{"compound": "gaseous La(SH)⁺", "system": "doublet, cation of: (sulfanyl)lanthanum", "method": "ωB97X-D3(BJ)", "La–S interatomic distance [Å]": 2.578}
{"compound": "amorphous SiO2 with 4.1 OH per nm²", "system": "Si atom (in C4H11O2Si; bonded to 2 O and C, and to O of the surface) of the adsorbed product of the step O-Si(nPr)(OMe)2* + H2O → O-Si(nPr)(OH)(OMe)* + MeOH (earlier: Si(nPr)(OMe)3 binds at O-H and loses OMe as MeOH), coverage 0.69 per nm²", "method": "r2SCAN+rVV10", "remark": "one small patch, and a learned potential made the glass; the surface is metastable, as it has a lower form; the product may have lower forms", "d_min(Si–O) [Å]": 1.62, "longest Si-O bond distance [Å]": 1.65, "Si–C bond length [Å]": 1.84, "adsorbate–substrate bond distance d(Si–O) [Å]": 1.65, "height z (z = 0 at the top heavy atom of the adsorbate-free surface) [Å]": 0.8}
{"compound": "amorphous InGaZnO4 of low density (5.53 g/cm³)", "system": "O atom (bonded to 3 In and 1 Zn at 2.08 to 2.18 Å), defect-free, quenched sample 5", "method": "r2SCAN with semicore states", "remark": "such values missed their lab check; a learned potential made the glass", "¹⁷O quadrupole coupling constant (C_Q) [MHz]": 1.41}
{"compound": "OH-terminated amorphous HfO2 (6.7 OH nm⁻²)", "system": "(cyclopentadienyl)tris(dimethylamido)hafnium adsorbed on a full inhibitor layer of CF3COOH (bound by CF3COOH + OH* → C2O2F3* + H2O; 4.2 per nm²), A = 1.19 nm² per cell", "method": "optB88-vdW//r2SCAN+rVV10", "remark": "not checked against measurements; one patch of a glass that a learned potential made", "E_ads of the molecule (negative = bound) [eV]": -0.99}
{"compound": "La-substituted Al0.75Sc0.25N in the rocksalt structure (La cation-site fraction 4.17%)", "system": "zero stress, one Al34Sc12La2N48 special quasirandom structure (SQS)", "method": "HSE06 on r2SCAN+rVV10 geometries", "remark": "the same calculation in r2SCAN+rVV10 missed its lab check", "energy referenced to the wurtzite polymorph [meV per formula unit]": 286.0}
{"compound": "a-In–Ga–Zn–O with cation ratio In:Ga:Zn = 4:2:3", "system": "In atom (bonded to 6 O; 2.66 Å from the defect) at interstitial H (charge +1; as a hydroxyl; nearest metals Ga at 2.4 Å, In at 2.7 Å, Ga at 2.8 Å, In at 2.8 Å and In at 2.8 Å)", "method": "LAK on r2SCAN geometries", "remark": "such values missed their lab check, which had only other elements; a learned potential made the glass", "quadrupole coupling constant C_Q of ¹¹⁵In [MHz]": -144}
{"compound": "unsupported 6-cation-layer ZrO2 (-111) slab cleaved from the monoclinic P21/c phase", "system": "2×1 surface cell, no adsorbates", "method": "r2SCAN+rVV10", "remark": "not checked against measurements; the k-mesh can miss a band edge", "electron affinity from the bulk CBM, averaged over both surfaces [eV]": 3.02}
{"compound": "gas-phase reaction Fe(CO)4(OH2) → Fe(CO)4 + H2O", "method": "ωB97M-V//PBE0-D3(BJ)", "remark": "this method missed its lab check; unsure, as CCSD(T) disagrees; a ground state's spin is unsure", "enthalpy of bond dissociation at 298 K [kJ/mol]": 36.4, "Gibbs free energy of reaction at 298 K and 1 bar [kJ/mol]": -10, "Gibbs free energy of reaction at 500 K and 1 bar [kJ/mol]": -41, "Gibbs free energy of reaction at 700 K and 1 bar [kJ/mol]": -71}
{"compound": "layered hexagonal (held flat) AlN with B on 4.17% of the cation sites", "system": "clamped to the wurtzite phase's (0001) plane at -3% biaxial strain, one quasi-random Al46B2N48 cell", "method": "r2SCAN+rVV10", "effective coordination number around Al": 3.2, "average first-shell bond length of Al [Å]": 1.758, "effective coordination number around B": 3.0, "average first-shell bond length of B [Å]": 1.443, "effective coordination number around N": 3.1, "average first-shell bond length of N [Å]": 1.730}
{"compound": "clean tungsten (110) surface", "system": "bis(ethylcyclopentadienyl)ruthenium adsorbed on a full inhibitor layer of pyridine (bound by pyridine → C5H4N* + ½ H2; 4.7 per nm²), less one molecule per cell,, A = 1.48 nm² per cell", "method": "transition-state theory on optB88-vdW//r2SCAN+rVV10", "remark": "not checked against measurements; with estimated vibrations", "Arrhenius E_des for intact molecular desorption at 250 °C [eV]": 1.05, "log10 of the molecular desorption rate constant in s⁻¹ at 150 °C": 5.7, "log10 of the molecular desorption rate constant in s⁻¹ at 250 °C": 8.1, "log10 of the molecular desorption rate constant in s⁻¹ at 350 °C": 9.7}
{"compound": "clean ruthenium (0001) surface", "system": "tris(dimethylamino)silane adsorbed on a full inhibitor layer of (dimethylamino)trimethylsilane (bound by SiMe3(NMe2) → SiC5H14N* + ½ H2; 1.9 per nm²), less one molecule per cell,, A = 1.57 nm² per cell", "method": "r2SCAN+rVV10", "remark": "not checked against measurements", "E_ads of the molecule (negative = bound) [eV]": -1.61}
{"compound": "SiCl4 adsorbed on Mo(110)", "method": "RPBE//rev-vdW-DF2", "remark": "the same calculation in rev-vdW-DF2 missed its lab check", "energy of adsorption (negative = exothermic) [eV]": 0.55, "E_f [HCl(g)/SiH4(g)/H2(g) reference] [eV]": -2.20}
{"compound": "Si", "system": "Va_Si-C_Si, spin-polarized, total moment 0 μB at charge state 0 and 1 μB at charge state -1", "method": "HISS", "remark": "the spin is unsure; may be a broken-symmetry spin state; such values missed their lab check", "photon energy of vertical emission on electron capture at charge 0, if radiative [eV]": 0.41, "Franck-Condon photoionization energy for electron release from charge -1 [eV]": 0.73, "vertical emission energy for radiative hole capture at charge state -1 [eV]": 0.70, "vertical absorption energy for exciting a valence band electron to the defect at charge 0 [eV]": 1.01}
{"compound": "C", "space_group": "Fd-3m", "system": "Al on C's site, charge 0, spin 1/2, about C3v symmetry, nucleus: C with 4 C at 1.53 to 1.54 Å, 3.72 Å from the atom with the most spin, mean of 3 alike", "method": "DD-PBE0 on HSE06 geometries", "¹³C Fermi contact term a [MHz]": 3.28, "dipolar part of the ¹³C hyperfine interaction, (A∥ − A_iso)/2 [MHz]": 1.57, "spin-up minus spin-down electron count in the atom's Voronoi cell [electrons]": 0.009}
{"compound": "H-Ge(111) surface with each top Ge atom singly terminated", "system": "etch step (*Ge)3GeH + HCl(g) → (*Ge)3GeCl + H2(g) (HCl replacing H), simulation cell of 1.25 nm²", "method": "r2SCAN+rVV10", "remark": "this method missed its lab check on barriers", "ΔE‡ relative to the adsorbed reactants [eV]": 1.18, "transition-state energy relative to the separated reactants [eV]": 1.04, "E_a,rev (from adsorbed products) [eV]": 1.81, "ΔE_overall (maximum of later-state minus earlier-state energy, incl. desorption) [eV]": 1.18}
{"compound": "a-In–Ga–Zn–O with cation ratio In:Ga:Zn = 1:3:2", "system": "O atom (bonded to 1 In, 1 Ga and 1 Zn; 2.63 Å from the defect) at an O vacancy holding two H (charge +2; as one H on metal and a hydroxyl; the missing O was bonded to 1 In, 1 Ga and 2 Zn; nearest metals Ga at 1.7 Å, Zn at 2.1 Å, Zn at 2.3 Å, In at 2.8 Å and Ga at 3.5 Å)", "method": "r²SCAN", "remark": "such values missed their lab check; a learned potential made the glass", "¹⁷O quadrupole coupling constant (C_Q) [MHz]": 5.25, "electric-field-gradient (EFG) asymmetry η": 0.58}
{"compound": "clean copper (111) surface", "system": "reaction [C2H2O2]H* + RuO4 → [C2H2O2]ORuO2(OH)* at a full inhibitor layer of acetic acid (bound by AcOH → C2H3O2* + ½ H2; 6.7 per nm²), 1.48 nm² supercell, gas pressure 10 Pa", "method": "transition-state theory on rev-vdW-DF2//r2SCAN+rVV10", "remark": "not checked against measurements; from a constrained structure, not a true saddle; with estimated vibrations", "log10 of the backward rate constant (s⁻¹) at 250 °C": 9.3}
{"compound": "HfZrO4", "space_group": "P21", "system": "B on Hf's site, an ordered alloy", "method": "DD-RSH-CAM", "d_min(B–O), q = +3 [Å]": 1.39, "distance of the B atom from the lattice site, charge +3 [Å]": 1.14, "d_min(B–O), q = +2 [Å]": 1.41, "distance of the B atom from the lattice site, charge +2 [Å]": 1.15, "d_min(B–O), q = +1 [Å]": 1.46, "distance of the B atom from the lattice site, charge +1 [Å]": 0.99}
{"compound": "tetragonal TaP", "space_group": "I41md", "system": "isolated [110] wire in vacuum, 0.65 nm in diameter,, Ta5P5 per period, 10 atoms in total", "method": "PBEsol on rescaled r2SCAN geometries", "remark": "not checked against measurements; partly reconstructed from the ideal cut", "per-atom excess energy E_exc vs. bulk (0 K) [eV/atom]": 1.119, "effective surface energy γ_eff at 0 K (excess energy per nominal area) [J/m²]": 1.88}
{"compound": "L21 Cu2ZrAl", "method": "RPBE + Boltzmann transport", "remark": "the same calculation in r2SCAN missed its lab check", "intrinsic (phonon-limited) resistivity ρ at 295 K [μΩ·cm]": 17.7, "intrinsic (phonon-limited) resistivity ρ at 373 K [μΩ·cm]": 22.6, "intrinsic (phonon-limited) resistivity ρ at 673 K [μΩ·cm]": 40.9}
{"compound": "amorphous TiO2 with 4.1 OH per nm²", "system": "reaction [C4H9S]* + TiCl4 → Cl* + [C4H9S]TiCl3 at a full inhibitor layer of butanethiol (bound by BuSH + OH* → C4H9S* + H2O; 2.7 per nm²), 1.46 nm² cell", "method": "HSE06-D3(BJ)//r2SCAN+rVV10", "remark": "not checked against measurements; one patch of a glass that a learned potential made", "E(separated products) − E(separated reactants) [eV]": 0.39}
{"compound": "inward migration of hydrogen at the Ni/Si-terminated (010) surface of NiSi", "system": "axes b < a < c, 1.7 H atoms/nm², from its most stable site up to 2.15 Å deep to that 2.15 to 4.3 Å deep", "method": "RPBE on rescaled rev-vdW-DF2 geometries", "remark": "not checked against measurements", "overall activation energy (no ZPE) [eV]": 0.35}
{"compound": "decomposition of adsorbed SiI3N(C(CH3)(NCH3))(CH3) to adsorbed Me-amd and SiI3 on Si-terminated MnP-type RhSi(011) (lattice parameters b < a < c)", "system": "Me-amd: N,N'-dimethylacetamidinate", "method": "harmonic transition-state theory on rev-vdW-DF2", "remark": "this method missed its lab check on barriers; a lower, chelated state may have been missed; only an estimate, as no saddle converged; a reactant or product has no intact minimum; further bonds break past the saddle", "lg(k_fwd/s⁻¹) at 200 °C": 8.1, "lg(k_fwd/s⁻¹) at 300 °C": 9.1, "lg(k_fwd/s⁻¹) at 400 °C": 9.8}
{"compound": "a-In–Ga–Zn–O with cation ratio In:Ga:Zn = 1:1:4", "system": "Zn atom (bonded to 4 O; to 5 O without the defect; 2.61 Å from the defect) at an O vacancy holding one H (charge +1; as H on metal; the missing O was bonded to 1 In, 1 Ga and 2 Zn; nearest metals Ga at 1.9 Å, Zn at 2.0 Å, In at 2.5 Å, Zn at 2.6 Å and Zn at 3.3 Å)", "method": "HSE06 on r2SCAN geometries", "remark": "such values missed their lab check; a learned potential made the glass", "⁶⁷Zn quadrupolar coupling constant C_Q [MHz]": -19.1}